- K2CsOBr (space group P4/mmm): DD-RSH-CAM theoretical smallest direct gap 3.049 eV
- Hg3Mg3Se4Te2 (space group P3m1): r2SCAN (remark: doubtful: the gap is so narrow that the bands may be crossed or inverted) theoretical smallest direct gap 0.052 eV
- AgGeP (space group R3m), on the lattice of AgSiP: r2SCANh theoretical smallest direct gap 1.840 eV
- full-Heusler AlRu2Ta: HSE12s (remark: doubtful) theoretical smallest direct gap 0.935 eV
- BeCd2Te4Zn (space group R3m), +1% biaxial strain in the (0001) plane: LDA theoretical smallest direct gap 0.781 eV
- Hf3N4 (space group Pnma): HSE06 theoretical smallest direct gap 1.949 eV [expt.: Hf3N4 (cubic (c-Hf3N4), I-43d): band gap = 1.8 eV]
- Ag2MgS4Ti (space group I-42m): r2SCAN+D3(BJ) theoretical smallest direct gap 1.653 eV
- CSi7 (space group Pmm2), -1.6% uniaxial strain along [100]: vdW-DF2 (remark: doubtful: the gap is so narrow that the bands may be crossed or inverted) theoretical smallest direct gap 0.060 eV
- Ag2HfLiNaS4 (space group P-42m), +2% biaxial strain in the (001) plane, other dimensions held: rev-vdW-DF2 theoretical smallest direct gap 2.304 eV
- rhombohedral germanium telluride, +5.4% shear strain between [11-20] and [1-100]: HSE06 theoretical smallest direct gap 1.067 eV
- MgSe4TeZn4 (space group Imm2): PBEsol theoretical smallest direct gap 1.124 eV
- B3InN4 (space group P-4m2): DD-RSH-CAM theoretical smallest direct gap 3.312 eV
- Mg2STe (space group I-42d), at 2 GPa: evGW0@r2SCAN theoretical smallest direct gap 4.224 eV
- InGaSSe2 (space group Cc), -1% biaxial strain in the (010) plane: HSE06 theoretical smallest direct gap 2.123 eV
- AlAsIn2P2 (space group I-4m2), -0.8% biaxial strain in the (001) plane: rSCAN theoretical smallest direct gap 1.335 eV
- K2HSBr (space group P21/m): LDA+SOC theoretical smallest direct gap 3.098 eV
- YTlSSe (space group P-6m2): HSE06 theoretical smallest direct gap 3.074 eV
- Pb3Zn2SeTe4 (space group R3m): HISS+SOC theoretical smallest direct gap 1.319 eV
- GaInTe4Zn (space group I-4): DD-RSH-CAM theoretical smallest direct gap 1.520 eV
- magnesium sulfide (space group P4_2/mnm): DSH theoretical smallest direct gap 5.605 eV
- K2H2SSe (space group Pm): WC theoretical smallest direct gap 2.874 eV
- PbHg3TeSe3 (space group Cm): HSE06 theoretical smallest direct gap 1.559 eV
- H6RbRuY (space group F-43m): LDA theoretical smallest direct gap 2.139 eV
- hafnium disulfide (space group R-3m), -0.5% uniaxial strain along [0001]: r2SCAN+D3(BJ) theoretical smallest direct gap 2.326 eV
- B2PSb (space group R3m), +4.5% biaxial strain in the (11-20) plane, other dimensions held: r2SCAN50 theoretical smallest direct gap 3.692 eV
- barium hexafluoroplumbate (space group R-3): MN12-SX theoretical smallest direct gap 5.800 eV
- La2Br4ICl (space group Amm2), +1.2% shear strain between [010] and [100]: MS1 theoretical smallest direct gap 3.051 eV
- AlCu2GaSe4 (space group I-42m): HSE06 theoretical smallest direct gap 1.370 eV, hole mass (harmonic mean over directions) 0.345 m_e
- Cd4SSeTe3Zn (space group Cm), on the lattice of Mg4ZnSSeTe3: HSE06 theoretical smallest direct gap 1.406 eV
- Pb4CdSTe4 (space group R3m), +2.4% shear strain between [11-20] and [1-100]: HSE12s+SOC theoretical smallest direct gap 0.531 eV, energy relative to the unstrained cell -1.351 meV/atom, shear stress 0.025 GPa
- BiSbAlS4Br (space group Cm), -1.6% biaxial strain in the (001) plane: r2SCAN+D3(BJ) theoretical smallest direct gap 2.001 eV
- PbSnS2 (space group Amm2): HSE06 theoretical smallest direct gap 1.340 eV